At the r²SCAN level, N substituting for O at the (101) twin boundary in monoclinic HfO2 (substituting for O 3.2 Å from the boundary plane, charge -1, one solute atom per 0.82 nm²) (remark: not checked against measurements; no finite-size charge correction) shows an energy of the segregated solute minus that of the solute on a substitutional site in bulk HfO2 of 0.03 eV.
According to LAK on r2SCAN geometries, an O atom (bonded to 2 In and 2 Zn; to 2 In and 1 Zn without the defect; 2.75 Å from the defect) at an O vacancy holding two H (charge 0; as two H on metals; the missing O was bonded to 1 In, 1 Ga and 2 Zn; nearest metals In at 2.1 Å, Zn at 2.1 Å, Zn at 2.1 Å, Ga at 2.5 Å and Zn at 3.4 Å) in amorphous mixed oxide of indium, gallium and zinc in the atomic proportions 1:1:2 (remark: such values missed their lab check; a learned potential made the glass) has a ¹⁷O quadrupole coupling C_Q (eQV_zz/h) of 3.23 MHz.
According to ωB97X-D3(BJ), the gas-phase silylation reaction MoO2Br2 + Si2Cl6 → MoO2(SiCl3)Br + SiBrCl3 has a singlet TS entropy relative to isolated reactants (T = 298 K, p = 1 bar) of -201.1 J/(mol K) and a ΔZPE‡ (singlet, relative to separated reactants) of 1.9 kJ mol⁻¹.
According to PBEsol, the band of the In-Cl stretch of Cl bonded to In (one mode per cell) at the reacting site after the step MoO2Cl2 → MoO2Cl* + Cl* on bare InP(110) surface (1.5 nm² cell) (remark: not checked against measurements; the product may have lower forms; rough, from few k-points) has a total in-plane IR intensity per cell (both components added) of 50 km/mol.
According to PBEsol, an adsorbed Ni 4-mer on clean rutile-type TiO2(110) (lowest form found, unreacted with the surface) (remark: the same calculation in r2SCAN+rVV10 missed its lab check; depends on the slab's thickness) has an E_b/n relative to isolated adatoms (positive = attractive) of 0.52 eV, an E_detach (one atom to an isolated adatom) of 1.07 eV, a formation energy per atom relative to the bulk metal of 1.76 eV, an average binding energy per atom of the supported cluster, free-atom reference (positive = bound) of 3.70 eV and a binding energy relative to separate adsorbed clusters of 2 and 2 atoms (positive if bound) of 1.45 eV.
At the r2SCAN molecular dynamics level, one impact of a neutral 5 eV F atom on non-crystalline SiO2 having 1.4 free OH groups per nm² of surface (incident along the normal, aimed at a point 0.1 Å from the highest Si atom, on a line that passes 1.28 Å from O at the top and 1.96 Å from H 0.1 Å above the top, slab at 0 K, depths below the host's highest atom, negative above it) (remark: the total energy wasn't well conserved; one trajectory, not a mean; a learned potential made the glass) shows a kinetic energy of the projectile at t = 85 fs of 0.09 eV, a kinetic energy of the projectile at t = 125.5 fs of 0.58 eV, a kinetic energy of the projectile at t = 184.7 fs of 0.37 eV, a kinetic energy of the projectile at t = 263.8 fs of 0.02 eV, a kinetic energy of the projectile at t = 304.3 fs of 0.02 eV and a kinetic energy of the projectile at t = 385.3 fs of 0.02 eV.
At the r²SCAN level, P bound to the Al vacancy in trinickel aluminide (Ni3Al) [Pm-3m, no. 221] (P next to 12 Ni, including the vacancy's formation, P taken from P2 gas, removed Al referred to the pure element) (remark: not checked against measurements; run without spin, though r2SCAN would give the crystal moments) shows a solution energy without ZPE correction of -0.43 eV and a solution energy E_sol including zero-point energy of -0.43 eV.
According to ωB97M-V//r2SCAN+rVV10, the reaction Sc* + 3 F* + 3 HCOOH(g) → Sc vacancy + Sc(HCOO)3(g) + 3 HF(g) at a top Sc atom (originally bonded to 6 F) on ScF3(100) at its sixfold site (1.62 nm² cell) (remark: r2SCAN+rVV10 missed its lab check on which materials etch; includes a rearrangement of the surface; the vacancy's form may be peculiar to r2SCAN+rVV10) has an overall reaction energy per removed atom of 4.17 eV.
At the BEEF-vdW on rescaled rev-vdW-DF2 geometries level, atomic O adsorbed as a layer on the Al- and Ru-terminated (110) face of RuAl (5.3 O atoms/nm²) (remark: the same calculation in rev-vdW-DF2 missed its lab check on pure metals) shows an average adsorption energy per O atom relative to H2O(g) − H2(g), negative if exothermic of -0.71 eV.
According to HSE06, V_O near the Al2O3/4H-SiC(0001) interface (2.9 Å into the amorphous Al2O3 from interface 1, the Si face, (0001), of 4H-SiC against Al2O3, total charge +1, reaction: H in the O vacancy → the vacancy + H on a nearby anion) (remark: one path at one site in one model; not checked against measurements) has an E_TS − E_IS of 2.23 eV, a reverse activation energy of 1.19 eV and an E_FS − E_IS of 1.04 eV.
At the LDA on r2SCAN+rVV10 geometries level, a freestanding Hf0.5Zr0.5O2 membrane with (101) faces and 6 cation layers, derived from the tetragonal P42/nmc polymorph (indexed on a 3.6 × 3.6 × 5.2 Å cell, Hf and Zr in alternate planes, bare, doped with 2 Sm for Hf and 1 O vacancy per 45 Å² cell, dopants in the outermost cation layer) (remark: the same calculation in r2SCAN+rVV10 missed its lab check; the doped film is only metastable; the doped film is only metastable with the dopants in the middle; includes a rearrangement of a face with the dopants in the middle) shows a segregation energy from the film center, negative if favorable of -0.775 eV per Sm.
At the HSE06 on r2SCAN geometries level, a Ga atom (neighbours O at 1.82, 1.87 and 1.89 Å; H at 1.59 Å; nearest metal Zn at 2.95 Å; 1.59 Å from the defect) at an O vacancy holding one H (charge +1; as H on metal; the missing O was bonded to 2 Ga and 1 Zn; nearest metals Ga at 1.9 Å, Zn at 2.0 Å, Ga at 2.5 Å, Ga at 2.5 Å and Zn at 3.5 Å) in amorphous gallium zinc oxide with an atomic Ga:Zn ratio of 2:1 (remark: such values missed their lab check; a learned potential made the glass; includes a lasting rearrangement of the glass) shows a ⁷¹Ga quadrupole coupling constant (C_Q) of -13.1 MHz and an asymmetry η_Q of the quadrupole coupling tensor of 0.70.
At the r2SCAN+rVV10 level, the removal of one surface atom as CoO(g) on initially adsorbate-free CoSi2(111) with an outermost Si-Co-Si trilayer, bearing 16.4 adsorbed O atoms per nm² (1.10 nm² cell) (remark: not checked against measurements; a rebuilt layer, which a real surface needn't reach; an upper bound; r2SCAN+rVV10's magnetism here may be an artefact; the slab may be too thin) shows a removal energy at the easiest site found, with any ligands taken from the surface of 8.99 eV.
According to harmonic transition-state theory on RPBE//rev-vdW-DF2, the reaction Rh(C2H4)2(acac)* + O* → Rh(CH3C(O)CHC(CH2)O)(C2H4)2* + OH* on Rh(211) precovered with 7.9 O per nm² (1.78 nm² cell, acac: acetylacetonate) (remark: the surface itself rearranges; the layer rearranges into a higher form than its reference, and a lower one may exist; the barrier may be too high, as the path starts above the reactants' lowest state; may be too fast, as any rise to the separated fragments isn't counted) has a common logarithm of the rate constant of the forward reaction in s⁻¹ per site, at 200 °C and unit coverages of -17.3, a common logarithm of the rate constant of the forward reaction in s⁻¹ per site, at 300 °C and unit coverages of -12.3 and a common logarithm of the rate constant of the forward reaction in s⁻¹ per site, at 400 °C and unit coverages of -8.7.
According to HSE06+D3(BJ), a Se vacancy near the interface of a-Al2O3 on single-layer WSe2 (1.6 Å into the monolayer WSe2 from interface 1, at a site bonded to 3 W, Fermi level at the VBM of monolayer WSe2, against trigonal Se) (remark: one site in one model; includes a wider rearrangement of the stack; not checked against measurements) has an E_form(q = 0) of 3.72 eV and an E_form(q = -2) of 6.81 eV.
According to r2SCAN-D4/SMD//B3LYP-D4 with no outer waters and a literature proton hydration energy, the aqueous equilibrium [Co(HSO4)(H2O)5]²⁺ ⇌ [Co(SO4)(H2O)5]⁺ + H⁺ (ligand, in any protonation state: sulfate) (remark: the same calculation in ωB97M-V/SMD missed its lab check; the method's mean absolute error on like measurements is 4.0 log units) has a negative base-10 logarithm of the acid dissociation constant at 25 °C of -11.0.
According to r2SCAN+rVV10, a shorted FeCAP made of (001)-oriented Pca21 Hf0.5Zr0.5O2 and (111)-oriented, titanium-terminated TiN electrodes (8 cation planes thick, ordered alloy, rock-salt TiN strained to fit the film, abrupt single-domain model, polarization counted from cubic fluorite, with Zr in place of all the outermost cations at its top interface) (remark: not checked against measurements) has a net energy change on reversing the polarization from down to up of 0.07 J/m² and a top-contact voltage for zero energy difference between opposite polarizations, to linear order of -0.07 V.
At the r²SCAN level, Ti substituting for Ni at the coincidence interface of NiAl(110) with bcc Ta(110) (substituting on the most compressed Ni site, one solute atom per 0.70 nm², matched at 2:3 surface cells, rotated by 0°, Ta strained by 0.1% and 0.1%) (remark: not checked against measurements; an idealized interface, with no sites tried inside the Ta) shows an energy of the segregated solute minus that of the solute on a substitutional site in bulk NiAl of -0.04 eV.
At the r²SCAN level, Ti2AlC [P63/mmc, no. 194] (MAX-phase structure, in tension along [2-1-10], other stresses relaxed) shows a minimum eigenvalue of the acoustic tensor at 20% tensile strain of 5.5 GPa.
At the HSE06 level, Pt on Si's site next to interstitial Li in diamond cubic Si [Fd-3m] (charge -1, spin 1, about Cs symmetry, nucleus: Si with 4 Si at 2.35 to 2.36 Å, 3.82 Å from the atom with the most spin, mean of 2 alike) (remark: the ground state is unsure; sensitive to the k-mesh; rough, as it's sensitive to the k-mesh; the isotropic part lacks core polarization) shows a ²⁹Si A-tensor principal component of least magnitude of -13.2 MHz, a middle principal silicon-29 HFC value by magnitude of -13.8 MHz and a largest-magnitude principal value of the ²⁹Si hyperfine tensor of -18.5 MHz.
At the HSE06 level, the oxygen vacancy with added hydrogen near the interface between SiO2 and (001) silicon (0.5 Å into the amorphous SiO2 from interface 1) (remark: one site in one model; shallow levels aren't counted) shows a stable charge state q for E_F = E_V (Si) of 1 e and a most stable charge state for a Fermi level at the Si conduction-band edge of -1 e.
At the rev-vdW-DF2 level, Sc(acac)3 adsorbed on Al/Sc-terminated Al3Sc(111) precovered with 10.3 Sc per nm² (2.03 nm² cell, acac: acetylacetonate) (remark: this method missed its lab check on clean surfaces; the surface itself rearranges; it may split as it lands) shows an E_ads (negative if bound) of -11.58 eV.
At the r²SCAN level, a nearest-neighbor Si_Hf–Mg_Hf pair in ordered Hf0.5Zr0.5O2 [Pc, no. 7] (polar orthorhombic phase, Hf and Zr in alternate (001) planes, charge -2, C1 symmetry, local vibrational mode: the 3rd highest of 3, mostly of atoms other than the defect's Si) (remark: its lab check passed, but had no case like this) shows an isotopic shift Δν in the harmonic approximation (³⁰Si relative to ²⁸Si at the Si atom of the defect) of -1.3 cm^-1 and a harmonic wavenumber shift Δν for ¹⁸O-for-¹⁶O substitution at one oxygen atom 1.65 Å from the defect's silicon of -23.1 cm^-1.
At the r²SCAN level, a Sb_Al center in vanadium aluminum carbide (V2AlC) [P63/mmc, no. 194] shows a Sb site moment, m(Sb) of 0 Bohr magnetons, an Ω_rel of 5.1 Å³, a shortest antimony-vanadium distance of 2.73 angstrom and a shortest antimony-aluminum distance of 2.98 angstrom.
According to ωB97X-D3(BJ), the transition state of the gas-phase oxygen transfer Ir(hfac)(CO)2 + N2O → IrO(hfac)(CO)2 + N2 (singlet path, step 2 of 2; hfac: hexafluoroacetylacetonate) has an absolute value of the imaginary frequency of 719 cm^-1 and a Hirshfeld partial charge summed over the first reactant's atoms of 0.20 e.
According to HSE06, O_i near the a-ZrO2/a-Al2O3 interface (0.9 Å into the amorphous Al2O3 from interface 1, bonded to 2 Al + 1 Zr at charge +2, bonded to 3 Al at charge -2, Fermi level at the VBM of amorphous ZrO2, against O2 molecules) (remark: one site in one model; the defect moves or rebonds away from this site; not converged with the cell's size; not checked against measurements) has an E_form(q = +1) of -0.76 eV.
According to PBEsol, Ni-site Co in the Σ5 (210)/[001] symmetric tilt GB of NiAl with the CsCl structure (1.36 solute atoms per nm²) (remark: not checked against measurements; the solute's site lies off the boundary plane) has an energy of segregation from the same kind of site in bulk NiAl to the most stable site (negative if bound) of 0.03 eV.
According to r²SCAN, a nearest-neighbor V_N–B_Ga pair in gallium nitride (GaN) (net spin 0 μB at charge +3 and 1 μB at charge +2) (remark: one charge is never the lowest (negative U); such energies were too low in their lab check) has a vertical transition energy for radiative electron capture, initial charge state +3 of 1.11 eV and an optical ionization energy (vertical) for hole detrapping from charge +3 of 1.25 eV.
At the r²SCAN level, Sc dopant on the Si sublattice at the C core of the 90° Shockley partial on the basal plane in silicon carbide (SiC) [P63mc, no. 186] (4H polytype, Burgers vector 1/3⟨1-100⟩, line along ⟨11-20⟩, glide plane (0001), core structure: glide set, with the single-period reconstruction, one defect per 12.3 Å of line) shows a nearest-neighbor distance of Sc at the dislocation core, charge state -1 of 2.05 angstrom, a Loewdin partial charge of the scandium atom at the dislocation core, for overall defect charge -1 of 1.01 e, a distance from the dislocation core center to the most stable site, q = -1 of 1.7 angstrom and an excess Voronoi volume of its most stable site in the clean dislocation core, for charge state -1 of 2.1 %.
At the HSE06 on r2SCAN+rVV10 geometries level, zinc blende Al0.67Sc0.33N with As on 2.08% of the anion sites (stress-free, one quasi-random Al32Sc16N47As cell) (remark: not checked against measurements) shows an E_VBM − E_VBM(wurtzite), aligned at the anions of -0.03 eV and a CBM relative to wurtzite CBM (aligned at the anions) of -0.65 eV.
At the PBEsol on HSE06 geometries level, a nearest-neighbor Li_Ga–Cl_O pair in β-gallium oxide [C2/m, no. 12] (charge +1, spin 1, on the Ga site with 4 O at a mean 1.84 Å and the O site with 3 Ga at a mean 1.91 Å, about Cs symmetry, nucleus: Ga with 4 O at 1.82 to 1.89 Å, 1.89 Å from the atom with the most spin, mean of 2 alike) (remark: the sign means little, as η is near 1) shows a nuclear quadrupole coupling constant (NQCC) of gallium-69 of -21.2 MHz.
At the LDA level, Pca2₁ ZrO2 with 6.25% La on cation sites, compensated by vacancies on 1.56% of O sites ((001) film at +3% biaxial strain, one quasi-random Zr30La2O63 cell, lowest unconstrained path found for polarization reversal in 32 formula units) (remark: not checked against measurements) shows a polarization switching barrier of 32.9 meV per formula unit.